Computed values

* Ga3AuPt4La2 (space group P-4m2, tetragonal): r2SCAN V_zz at the Au nucleus -2.61 ×10²¹ V/m², asymmetry parameter η of the Au EFG tensor 0.00
* Sr2NiIrGe2 (space group Ibam): r2SCAN+rVV10 V_zz at the Ir nucleus -8.20 ×10²¹ V/m², asymmetry parameter η of the Ir EFG tensor 0.30, magnitude of the Ir quadrupole coupling constant 162 MHz, Ir NQR frequency ν_NQR (highest line) 82.1 MHz
* GaIrRhHf (space group I-4m2, tetragonal): r2SCAN V_zz at the Hf nucleus -4.08 ×10²¹ V/m², magnitude of the Hf quadrupole coupling constant 332 MHz, Hf NQR frequency ν_NQR (highest line) 71.2 MHz
* Os2SrRb2O7 (space group I4/mmm, tetragonal): r2SCAN V_zz at the Os nucleus -21.9 ×10²¹ V/m², asymmetry parameter η of the Os EFG tensor 0.00, magnitude of the Os quadrupole coupling constant 456 MHz, Os NQR frequency ν_NQR (highest line) 228 MHz
* WFe2Ir (space group P4/mmm): r2SCAN V_zz at the Ir nucleus 11.0 ×10²¹ V/m², asymmetry parameter η of the Ir EFG tensor 0.00
* Pt2MnTe6 (space group C2/m, monoclinic): r2SCAN+rVV10 V_zz at the Pt nucleus 5.99 ×10²¹ V/m², asymmetry parameter η of the Pt EFG tensor 0.52
* Sn2IrY6 (space group P-62m, hexagonal): r2SCAN V_zz at the Ir nucleus 18.7 ×10²¹ V/m², asymmetry parameter η of the Ir EFG tensor 0.00, magnitude of the Ir quadrupole coupling constant 369 MHz, Ir NQR frequency ν_NQR (highest line) 185 MHz
* AuLaSrTe2S (space group Cmcm, orthorhombic): r2SCAN+rVV10 V_zz at the Au nucleus -7.80 ×10²¹ V/m², asymmetry parameter η of the Au EFG tensor 0.34, magnitude of the Au quadrupole coupling constant 103 MHz, Au NQR frequency ν_NQR (highest line) 52.6 MHz
* Hg2MgLi3 (space group P-3m1, trigonal): r2SCAN V_zz at the Hg nucleus 7.49 ×10²¹ V/m², asymmetry parameter η of the Hg EFG tensor 0.00
* maldonite (BiAu2): r2SCAN V_zz at the Au nucleus -27.0 ×10²¹ V/m², asymmetry parameter η of the Au EFG tensor 0.00, magnitude of the Au quadrupole coupling constant 357 MHz, Au NQR frequency ν_NQR (highest line) 178 MHz
* Zn2MgCa8 (space group C2/m, monoclinic): r2SCAN V_zz at the Mg nucleus 0.70 ×10²¹ V/m², asymmetry parameter η of the Mg EFG tensor 0.42, magnitude of the Mg quadrupole coupling constant 3.35 MHz, Mg NQR frequency ν_NQR (highest line) 0.972 MHz, V_zz at the Zn nucleus 3.27 ×10²¹ V/m², asymmetry parameter η of the Zn EFG tensor 0.11
* HgMgTe2 (space group P-4m2, tetragonal): r2SCAN+rVV10 V_zz at the Hg nucleus -0.73 ×10²¹ V/m², asymmetry parameter η of the Hg EFG tensor 0.00